Computed values

Within r2SCAN ΔSCF on r2SCAN+rVV10 geometries, a surface Mo atom (bonded to 2 O and 10 Mo, and to O of the adsorbate; 1.1 Å below the adsorbate-free surface's top heavy atom) beside intact adsorbed EtCOOH on Mo(110), with half a layer of O in threefold hollows (2×1) (coverage 0.89 per nm²) (remark: its lab check passed, but had no case like this) is found to have a core-level Mo 3d5/2 binding energy (from the Fermi level, calibrated to one measured line) of 228.40 eV, a core-level Mo 3d5/2 binding-energy shift (relative to the substrate's own line) of 0.51 eV, an initial-state part of the Mo 3d5/2 shift (relative to the substrate's own line) of 0.60 eV and a final-state (screening) part of the Mo 3d5/2 shift (relative to the substrate's own line) of -0.09 eV.